Calculated properties

With RPBE//rev-vdW-DF2, we obtain for SiH3CH3 adsorbed on Si-terminated IrSi(011) (axes b < a < c) precovered with 2.5 CH2CHCH2 per nm² (simulation cell of 1.57 nm² in the surface plane) (remark: the same calculation in rev-vdW-DF2 missed its lab check on clean surfaces) an adsorption energy (negative if bound) of 0.18 eV.
Calculations on SiH2I2 adsorbed on the Ni/Si-terminated (111) surface of NiSi precovered with 0.6 iPr-dad per nm² (1.54 nm² cell, iPr-dad: 1,4-diisopropyl-1,4-diazabutadiene) with optB88-vdW//rev-vdW-DF2 (remark: the same calculation in rev-vdW-DF2 missed its lab check on clean surfaces; an adsorbed state may be short-lived) yield an adsorption energy (negative if bound) of -1.98 eV.
Calculations on RuCp2 adsorbed on Ge(100)-(2×1), with one SH and one H on each dimer, and every SH on the same side of the row (undissociated, 0.78 molecules/nm²) with HSE06-D3//r2SCAN+rVV10 (remark: not checked against measurements) yield an adsorption energy (negative if bound) of -0.80 eV.
With r2SCAN+rVV10, we obtain for CoCp(CO)2 adsorbed on bare InP(110) (undissociated, 0.68 molecules/nm²) (remark: this method missed its lab check) an adsorption energy (negative if bound) of -1.00 eV.
Calculations on BH3 on N(CH3)2/Mo(110) at a precoverage of 4.5 N(CH3)2/nm² (simulation cell of 1.12 nm² in the surface plane) with rev-vdW-DF2 (remark: this method missed its lab check on clean surfaces; the layer rearranges into a higher form than its reference, and a lower one may exist) yield an adsorption energy (negative if bound) of -2.33 eV and a change in adsorption energy from the clean surface (positive if weaker) of 0.64 eV.
With RPBE-D3//r2SCAN+rVV10, we obtain for CF4 on clean hexagonal La2O3(0001) (undissociated, 0.83 molecules/nm²) (remark: not checked against measurements) an adsorption energy (negative if bound) of -0.12 eV.
Calculations on CHF3 on aminated m-HfO2(001) (3.8 bridging NH2 and 3.8 bridging OH per nm²) (undissociated, 0.95 molecules/nm²) with HSE06-D3//r2SCAN+rVV10 (remark: not checked against measurements; the surface is metastable, as it has a lower form) yield an adsorption energy (negative if bound) of -0.37 eV.
Calculations on WF6 adsorbed on AlN(10-10), with one OH on each top Al and one H on each top N (coverage 1.08 per nm², intact) with r2SCAN+rVV10 (remark: not checked against measurements; partly dissociated, with a bond stretched by over 18%; the surface is metastable, as it has a lower form; at best metastable, as a reacted form is lower in r2SCAN+rVV10; a bond of the surface opens) yield an adsorption energy (negative if bound) of -1.37 eV.
Calculations on chd adsorbed on Si/Ti-terminated Ti5Si3(0001) (chd: 1,3-cyclohexadiene) with RPBE//rev-vdW-DF2 (remark: the same calculation in rev-vdW-DF2 missed its lab check; the program warned about an electronic state) yield an adsorption energy (negative if bound) of -0.91 eV and a formation energy (against CH4(g) and H2(g)) of 6.35 eV.
With RPBE-D3//r2SCAN+rVV10, we obtain for CF2 on GaAs(110) where each outermost Ga holds one OH and each outermost As holds one H (undissociated, 0.74 molecules/nm²) (remark: not checked against measurements; the surface is metastable, as it has a lower form; at best metastable, as a reacted form is lower in r2SCAN+rVV10; a bond of the surface opens) an adsorption energy (negative if bound) of -0.76 eV.
Calculations on W(NtBu)2(NMe2)2 adsorbed on fluorinated bixbyite Y2O3(111), with 3.1 bridging F per nm² (coverage 0.52 per nm², intact) with r2SCAN+rVV10 (remark: not checked against measurements) yield an adsorption energy (negative if bound) of -2.29 eV.
With rev-vdW-DF2, we obtain for AlF2I adsorbed on Al-terminated Ni2Al3(10-11) (remark: this method missed its lab check) an adsorption energy (negative if bound) of -2.70 eV and a formation energy (against Al(s), HF(g), HI(g) and H2(g)) of -6.08 eV.